Calculated properties

optB88-vdW gives I2 P1 Pb1 Y1 (P6̄m2) a calculated smallest direct gap of 0.798 eV.
MACE-MPA-0 (machine-learned potential) predicts that the cadmium bismuth oxide Cd₃BiO₈ (R3̄m) has a volume of 18.8 Å³/atom.
GGA-PBE gives the thulium erbium vanadium germanide Tm₂Er₇V₁₀Ge₁₀ (Immm) a formation energy of -0.48 eV/atom.
SCAN gives a sheet of ZnAl2Se4 (on the lattice of ZnAl2S4) a calculated smallest direct gap of 1.501 eV.
PET-OMat-S (machine-learned potential) gives intermetallic IrCo₄Ni₂ (Cm) a lowest optical phonon at the zone centre (negative if imaginary) of 107.5 cm⁻¹.
PBE+D4 gives Rb3K3Ag2O2 (Pmmm) a volume of 33.2 Å³/atom.
AM05 predicts that C2 Mo1 Si1 (P4̄m2) (+2% (001) biaxial strain) has a density of states within about 0.2 eV of the Fermi level of 0.651 states/eV per atom, a mean Fermi velocity of 3.995 10⁵ m/s and a mean in-plane stress, positive in tension of 5.423 GPa.
r²SCAN predicts that the yttrium indium fluoride YInF₆ (P4/mmm) (-1.5% (110) biaxial strain) has a volume of 18.9 Å³/atom.